Simulation summary

orthorhombic AgNiBa4O8 (Cmmm), +1% uniaxial strain along [100]; DFT (PBEsol); N(E) within ~0.4 eV of E_F 0.755 states/eV per atom; spin polarization near the Fermi level -19.58 %; largest single-site spin moment (m_max) 0.289 μB; energy relative to the unstrained structure 0.534 meV per atom; uniaxial stress (tension positive) 1.332 GPa
rhombohedral CuCo7Nb3Ti (R3m), -4.5% uniaxial strain along [11-20], other dimensions held; r2SCAN meta-GGA; N(E) within ~0.4 eV of E_F 1.272 states/eV per atom; uniaxial stress (tension positive) -21.36 GPa
orthorhombic Nb2P (Pnma); rev-vdW-DF2; N(E) within ~0.4 eV of E_F 0.607 states/eV per atom
cubic ordered FeCo2Si0.25Ge0.75 (Pm-3m); r2SCAN meta-GGA; N(E) within ~0.4 eV of E_F 0.315 states/eV per atom; spin polarization near the Fermi level -1.90 %; largest single-site spin moment (m_max) 3.126 μB
rhombohedral Ga7P2Bi4Sb (R3m); vdW-DF-cx; N(E) within ~0.4 eV of E_F 0.117 states/eV per atom
cubic Cu16Rh4TiTa3 (P-43m), at 8 GPa; BEEF-vdW; N(E) within ~0.4 eV of E_F 0.452 states/eV per atom
trigonal RuMnCsO6 (P-31m); DFT-LDA; N(E) within ~0.4 eV of E_F 0.464 states/eV per atom; spin polarization near the Fermi level 20.54 %; largest single-site spin moment (m_max) 1.597 μB
monoclinic ordered NbAs0.5P0.5 (Cm), +3% uniaxial strain along [001], other dimensions held; AM05; N(E) within ~0.4 eV of E_F 0.304 states/eV per atom
hexagonal Ga5Sb3S (P63/mcm); DFT (PBEsol); N(E) within ~0.4 eV of E_F 0.447 states/eV per atom
orthorhombic HgZn2Co3Zr3 (Amm2), Amm2 order with 50% unlike pairs; HSE06 hybrid DFT; N(E) within ~0.4 eV of E_F 0.425 states/eV per atom; spin polarization near the Fermi level 17.72 %; largest single-site spin moment (m_max) 1.871 μB
orthorhombic Rh5CrV2 (Imm2); r2SCAN meta-GGA (remark: doubtful); N(E) within ~0.4 eV of E_F 0.852 states/eV per atom; spin polarization near the Fermi level 10.14 %; largest single-site spin moment (m_max) 2.708 μB; energy relative to the Amm2 ordering with 100% unlike pairs 33.34 meV per atom
tetragonal Al3FeMn2 (P4/mmm); BEEF-vdW; N(E) within ~0.4 eV of E_F 0.822 states/eV per atom; largest single-site spin moment (m_max) 2.106 μB
HfTiZr2Ni2Si6 (Cm); r2SCAN-L; N(E) within ~0.4 eV of E_F 0.602 states/eV per atom
VCo4Ga3 (Cmmm), Cmmm order with 42% unlike pairs; DFT (PBEsol); N(E) within ~0.4 eV of E_F 0.693 states/eV per atom; spin polarization near the Fermi level 25.22 %; largest single-site spin moment (m_max) 0.614 μB; energy relative to the ordered I4/mmm structure 12.62 meV per atom
trigonal NbHf4S8Te2 (P3m1); rVV10; N(E) within ~0.4 eV of E_F 0.317 states/eV per atom
monoclinic MoPtO4 (P2/c); optB88-vdW; N(E) within ~0.4 eV of E_F 0.411 states/eV per atom